ZnCdSe2 (P3m1), +1.2% biaxial strain in the (0001) plane; DFT (PBE); cell parameter a: 4.249 angstrom; unit-cell parameter c: 13.77 angstrom; ρ_calc: 5.179 g/cm^3; ⟨d_NN⟩: 2.556 angstrom; smallest first-neighbour distance of zinc: 2.484 angstrom; distance from zinc to the furthest atom in its first coordination sphere: 2.563 angstrom